Computed values

wurtzite GaN, point defect N(Ga), charge +3, spin 1/2, about Cs symmetry, nucleus: Ga with 4 N at 1.94 to 1.96 Å, 3.49 Å from the atom with the most spin by r²SCAN on HSE06 geometries (remark: the isotropic part lacks core polarization; in a test radical the isotropic part was over 25% off the all-electron value) -> isotropic ⁶⁹Ga hyperfine coupling a -11.2 MHz, axial ⁶⁹Ga hyperfine coupling b (A∥ = a + 2b) 0.56 MHz